Simulation summary

formula & space group & method & calculated smallest direct gap [eV] \\
\hline
Zn$_2$CdMgS$_4$ & No. 156 & WC & 1.537 \\